First-principles data

Task: estimate the DFT-PBEsol result for Mg2BeHgZn2Te3S3 [P1] (remark: doubtful).
Answer: mean electronic relative permittivity 7.367 and long-wavelength refractive index (mean over directions) 2.714